Relaxed structures from a DFT study of O2 adsorbed on bare Nb(110)

They can include metastable forms and reference structures, such as a clean host or a free molecule. Learned potentials proposed many of the starting structures, and made any amorphous part.

A slab (Nb64O2), relaxed in r2SCAN+rVV10 with the first 32 atoms held:
66
Lattice="11.4108 0 0 -3.8036 10.7582 0 0 0 24" pbc="T T F"
Nb 0.951 1.345 5
Nb 3.804 1.345 5
Nb 6.656 1.345 5
Nb 9.509 1.345 5
Nb 0 4.034 5
Nb 2.853 4.034 5
Nb 5.705 4.034 5
Nb 8.558 4.034 5
Nb -0.951 6.724 5
Nb 1.902 6.724 5
Nb 4.755 6.724 5
Nb 7.607 6.724 5
Nb -1.902 9.413 5
Nb 0.951 9.413 5
Nb 3.804 9.413 5
Nb 6.656 9.413 5
Nb 0 0 7.329
Nb 2.853 0 7.329
Nb 5.705 0 7.329
Nb 8.558 0 7.329
Nb -0.951 2.689 7.329
Nb 1.902 2.689 7.329
Nb 4.755 2.689 7.329
Nb 7.607 2.689 7.329
Nb -1.902 5.379 7.329
Nb 0.951 5.379 7.329
Nb 3.804 5.379 7.329
Nb 6.656 5.379 7.329
Nb -2.853 8.069 7.329
Nb 0 8.069 7.329
Nb 2.853 8.069 7.329
Nb 5.705 8.069 7.329
Nb 6.657 1.343 9.631
Nb 7.602 6.734 9.643
Nb -1.913 9.414 9.643
Nb 6.63 9.432 9.632
Nb 0.971 1.347 9.678
Nb 3.83 1.322 9.659
Nb 9.503 1.35 9.651
Nb 0.014 4.025 9.667
Nb 2.886 4.011 9.747
Nb 5.734 4.016 9.66
Nb 8.57 4.029 9.661
Nb -0.95 6.722 9.687
Nb 1.912 6.712 9.665
Nb 4.758 6.706 9.678
Nb 0.96 9.403 9.66
Nb 3.795 9.417 9.65
Nb 11.387 0.017 11.837
Nb 5.681 8.084 11.836
Nb 8.51 0.032 11.861
Nb 7.622 2.653 11.937
Nb 6.743 5.353 11.926
Nb 9.382 5.437 11.877
Nb 8.495 8.114 11.891
Nb -0.098 8.169 11.877
Nb -0.898 10.686 11.927
Nb 1.939 10.755 11.937
Nb 2.096 2.522 11.982
Nb 4.925 2.568 11.96
Nb -0.858 2.768 11.975
Nb 4.026 5.25 11.981
Nb 2.806 7.954 11.971
Nb 1.04 5.314 12.054
O 2.525 6.257 13.047
O 0.646 3.6 13.051

A slab (Nb64O2), relaxed in r2SCAN+rVV10 with the first 32 atoms held:
66
Lattice="11.4108 0 0 -3.8036 10.7582 0 0 0 24" pbc="T T F"
Nb 0.951 1.345 5
Nb 3.804 1.345 5
Nb 6.656 1.345 5
Nb 9.509 1.345 5
Nb 0 4.034 5
Nb 2.853 4.034 5
Nb 5.705 4.034 5
Nb 8.558 4.034 5
Nb -0.951 6.724 5
Nb 1.902 6.724 5
Nb 4.755 6.724 5
Nb 7.607 6.724 5
Nb -1.902 9.413 5
Nb 0.951 9.413 5
Nb 3.804 9.413 5
Nb 6.656 9.413 5
Nb 0 0 7.329
Nb 2.853 0 7.329
Nb 5.705 0 7.329
Nb 8.558 0 7.329
Nb -0.951 2.689 7.329
Nb 1.902 2.689 7.329
Nb 4.755 2.689 7.329
Nb 7.607 2.689 7.329
Nb -1.902 5.379 7.329
Nb 0.951 5.379 7.329
Nb 3.804 5.379 7.329
Nb 6.656 5.379 7.329
Nb -2.853 8.069 7.329
Nb 0 8.069 7.329
Nb 2.853 8.069 7.329
Nb 5.705 8.069 7.329
Nb 6.669 1.336 9.643
Nb 0.93 1.367 9.627
Nb 9.494 1.352 9.627
Nb 8.564 4.032 9.633
Nb 7.617 6.722 9.648
Nb 6.641 9.416 9.646
Nb 3.812 1.337 9.667
Nb 2.882 4.018 9.687
Nb 5.738 4.009 9.659
Nb -0.005 4.052 9.651
Nb -0.944 6.718 9.68
Nb 1.931 6.712 9.699
Nb 4.785 6.694 9.723
Nb -1.915 9.425 9.672
Nb 0.959 9.408 9.68
Nb 3.808 9.397 9.703
Nb 1.882 2.687 11.842
Nb 2.726 0.087 11.861
Nb 11.346 0.06 11.883
Nb 4.835 2.617 11.945
Nb 7.653 2.634 11.897
Nb -0.966 2.741 11.871
Nb 6.818 5.302 11.94
Nb -1.913 5.415 11.898
Nb 5.813 8.023 11.904
Nb 8.488 8.116 11.914
Nb 4.751 10.737 11.861
Nb 4.043 5.166 12.014
Nb 1.05 5.417 11.967
Nb -0.02 8.188 11.954
Nb 1.883 10.709 11.979
Nb 2.954 7.895 12.079
O 1.495 9.019 13.043
O 2.556 6.189 13.073

A slab (Nb64O2), relaxed in r2SCAN+rVV10 with the first 32 atoms held:
66
Lattice="11.4108 0 0 -3.8036 10.7582 0 0 0 24" pbc="T T F"
Nb 0.951 1.345 5
Nb 3.804 1.345 5
Nb 6.656 1.345 5
Nb 9.509 1.345 5
Nb 0 4.034 5
Nb 2.853 4.034 5
Nb 5.705 4.034 5
Nb 8.558 4.034 5
Nb -0.951 6.724 5
Nb 1.902 6.724 5
Nb 4.755 6.724 5
Nb 7.607 6.724 5
Nb -1.902 9.413 5
Nb 0.951 9.413 5
Nb 3.804 9.413 5
Nb 6.656 9.413 5
Nb 0 0 7.329
Nb 2.853 0 7.329
Nb 5.705 0 7.329
Nb 8.558 0 7.329
Nb -0.951 2.689 7.329
Nb 1.902 2.689 7.329
Nb 4.755 2.689 7.329
Nb 7.607 2.689 7.329
Nb -1.902 5.379 7.329
Nb 0.951 5.379 7.329
Nb 3.804 5.379 7.329
Nb 6.656 5.379 7.329
Nb -2.853 8.069 7.329
Nb 0 8.069 7.329
Nb 2.853 8.069 7.329
Nb 5.705 8.069 7.329
Nb 0.94 1.346 9.643
Nb 9.483 1.363 9.633
Nb 5.708 4.033 9.631
Nb 6.651 9.424 9.642
Nb 3.813 1.335 9.661
Nb 6.649 1.348 9.651
Nb 0.02 4.037 9.678
Nb 2.88 4.013 9.659
Nb 8.553 4.04 9.651
Nb -0.937 6.716 9.665
Nb 1.935 6.7 9.746
Nb 4.784 6.705 9.659
Nb 7.619 6.718 9.66
Nb -1.901 9.412 9.687
Nb 0.963 9.403 9.666
Nb 3.808 9.394 9.679
Nb 8.535 0.016 11.836
Nb 10.438 2.707 11.837
Nb 11.349 0.043 11.891
Nb 2.757 0.099 11.877
Nb 1.956 2.617 11.927
Nb 4.794 2.686 11.937
Nb 7.561 2.722 11.862
Nb 6.674 5.342 11.938
Nb 5.795 8.042 11.926
Nb 8.432 8.125 11.878
Nb 1.147 5.213 11.982
Nb 3.976 5.257 11.96
Nb -1.808 5.458 11.972
Nb 3.076 7.938 11.982
Nb 1.857 10.641 11.973
Nb 0.091 8.005 12.051
O -0.304 6.29 13.049
O 1.577 8.946 13.049

A slab (Nb64O2), relaxed in rev-vdW-DF2 with the first 32 atoms held:
66
Lattice="11.4062 0 0 -3.8021 10.7539 0 0 0 23.9904" pbc="T T F"
Nb 0.951 1.345 4.998
Nb 3.803 1.345 4.998
Nb 6.653 1.345 4.998
Nb 9.505 1.345 4.998
Nb 0 4.032 4.998
Nb 2.852 4.032 4.998
Nb 5.703 4.032 4.998
Nb 8.555 4.032 4.998
Nb -0.951 6.721 4.998
Nb 1.901 6.721 4.998
Nb 4.753 6.721 4.998
Nb 7.604 6.721 4.998
Nb -1.901 9.409 4.998
Nb 0.951 9.409 4.998
Nb 3.803 9.409 4.998
Nb 6.653 9.409 4.998
Nb 0 0 7.326
Nb 2.852 0 7.326
Nb 5.703 0 7.326
Nb 8.555 0 7.326
Nb -0.951 2.688 7.326
Nb 1.901 2.688 7.326
Nb 4.753 2.688 7.326
Nb 7.604 2.688 7.326
Nb -1.901 5.377 7.326
Nb 0.951 5.377 7.326
Nb 3.803 5.377 7.326
Nb 6.653 5.377 7.326
Nb -2.852 8.066 7.326
Nb 0 8.066 7.326
Nb 2.852 8.066 7.326
Nb 5.703 8.066 7.326
Nb 6.662 1.335 9.647
Nb 9.489 1.349 9.634
Nb 0.931 1.363 9.635
Nb 8.558 4.032 9.64
Nb 3.809 1.336 9.671
Nb -0.006 4.049 9.653
Nb 2.876 4.018 9.687
Nb 5.73 4.009 9.661
Nb -0.944 6.717 9.681
Nb 1.929 6.708 9.704
Nb 4.779 6.691 9.717
Nb 7.61 6.721 9.654
Nb -1.912 9.419 9.675
Nb 0.957 9.402 9.686
Nb 3.804 9.392 9.699
Nb 6.637 9.41 9.652
Nb 11.345 0.05 11.884
Nb 2.729 0.078 11.869
Nb 4.819 2.624 11.938
Nb 7.639 2.632 11.894
Nb -0.963 2.737 11.871
Nb 1.879 2.69 11.851
Nb 6.793 5.306 11.937
Nb -1.911 5.416 11.899
Nb 5.789 8.017 11.909
Nb 8.489 8.107 11.914
Nb 4.74 10.722 11.865
Nb 4.015 5.184 12.004
Nb 1.032 5.418 11.973
Nb -0.027 8.176 11.961
Nb 1.878 10.705 11.982
Nb 2.937 7.904 12.074
O 2.531 6.199 13.094
O 1.469 9.031 13.067

A slab (Nb64O2), relaxed in vdW-DF2 with the first 32 atoms held:
66
Lattice="11.7131 0 0 -3.9044 11.0433 0 0 0 24.636" pbc="T T F"
Nb 0.976 1.381 5.133
Nb 3.905 1.381 5.133
Nb 6.832 1.381 5.133
Nb 9.761 1.381 5.133
Nb 0 4.141 5.133
Nb 2.929 4.141 5.133
Nb 5.856 4.141 5.133
Nb 8.785 4.141 5.133
Nb -0.976 6.902 5.133
Nb 1.952 6.902 5.133
Nb 4.881 6.902 5.133
Nb 7.809 6.902 5.133
Nb -1.952 9.662 5.133
Nb 0.976 9.662 5.133
Nb 3.905 9.662 5.133
Nb 6.832 9.662 5.133
Nb 0 0 7.523
Nb 2.929 0 7.523
Nb 5.856 0 7.523
Nb 8.785 0 7.523
Nb -0.976 2.76 7.523
Nb 1.952 2.76 7.523
Nb 4.881 2.76 7.523
Nb 7.809 2.76 7.523
Nb -1.952 5.521 7.523
Nb 0.976 5.521 7.523
Nb 3.905 5.521 7.523
Nb 6.832 5.521 7.523
Nb -2.929 8.283 7.523
Nb 0 8.283 7.523
Nb 2.929 8.283 7.523
Nb 5.856 8.283 7.523
Nb 0.956 1.4 9.889
Nb 3.914 1.373 9.925
Nb 6.844 1.371 9.902
Nb 9.746 1.386 9.892
Nb 2.956 4.127 9.943
Nb 5.888 4.115 9.919
Nb 8.791 4.141 9.899
Nb -0.005 4.159 9.909
Nb -0.968 6.898 9.937
Nb 7.819 6.902 9.912
Nb -1.964 9.671 9.929
Nb 0.982 9.657 9.936
Nb 6.817 9.664 9.908
Nb 1.979 6.893 9.956
Nb 4.907 6.871 9.981
Nb 3.904 9.646 9.959
Nb 2.798 0.082 12.17
Nb 11.651 0.054 12.193
Nb 7.845 2.697 12.204
Nb -0.985 2.819 12.181
Nb 1.927 2.765 12.156
Nb 6.985 5.449 12.246
Nb -1.943 5.573 12.21
Nb 5.943 8.234 12.217
Nb 8.732 8.33 12.226
Nb 4.868 11.008 12.173
Nb 4.953 2.679 12.253
Nb 4.15 5.301 12.314
Nb 1.066 5.562 12.279
Nb -0.028 8.406 12.271
Nb 1.93 10.989 12.294
Nb 3.032 8.099 12.393
O 2.631 6.342 13.393
O 1.546 9.256 13.368

A slab (Nb64O2), relaxed in RPBE with the first 32 atoms held:
66
Lattice="11.5317 0 0 -3.8439 10.8722 0 0 0 24.2544" pbc="T T F"
Nb 0.961 1.359 5.053
Nb 3.844 1.359 5.053
Nb 6.727 1.359 5.053
Nb 9.61 1.359 5.053
Nb 0 4.077 5.053
Nb 2.883 4.077 5.053
Nb 5.766 4.077 5.053
Nb 8.649 4.077 5.053
Nb -0.961 6.795 5.053
Nb 1.922 6.795 5.053
Nb 4.805 6.795 5.053
Nb 7.688 6.795 5.053
Nb -1.922 9.513 5.053
Nb 0.961 9.513 5.053
Nb 3.844 9.513 5.053
Nb 6.727 9.513 5.053
Nb 0 0 7.407
Nb 2.883 0 7.407
Nb 5.766 0 7.407
Nb 8.649 0 7.407
Nb -0.961 2.717 7.407
Nb 1.922 2.717 7.407
Nb 4.805 2.717 7.407
Nb 7.688 2.717 7.407
Nb -1.922 5.436 7.407
Nb 0.961 5.436 7.407
Nb 3.844 5.436 7.407
Nb 6.727 5.436 7.407
Nb -2.883 8.155 7.407
Nb 0 8.155 7.407
Nb 2.883 8.155 7.407
Nb 5.766 8.155 7.407
Nb 0.941 1.378 9.736
Nb 9.594 1.365 9.737
Nb 8.653 4.077 9.743
Nb 3.852 1.352 9.771
Nb 6.737 1.35 9.752
Nb -0.004 4.093 9.756
Nb 2.908 4.062 9.787
Nb 5.794 4.055 9.765
Nb -0.952 6.791 9.784
Nb 1.949 6.782 9.803
Nb 4.831 6.768 9.82
Nb 7.695 6.795 9.759
Nb -1.933 9.523 9.776
Nb 0.968 9.506 9.786
Nb 3.846 9.496 9.805
Nb 6.711 9.514 9.755
Nb 2.756 0.084 11.975
Nb 11.47 0.051 11.999
Nb 1.901 2.719 11.962
Nb 7.718 2.663 12.008
Nb -0.974 2.77 11.986
Nb 6.868 5.367 12.05
Nb -1.926 5.481 12.008
Nb 5.851 8.107 12.017
Nb 8.59 8.199 12.028
Nb 4.794 10.843 11.976
Nb 4.871 2.653 12.053
Nb 4.061 5.243 12.12
Nb 1.062 5.474 12.09
Nb -0.017 8.28 12.077
Nb 1.897 10.812 12.103
Nb 2.96 7.979 12.201
O 2.57 6.258 13.225
O 1.502 9.128 13.2
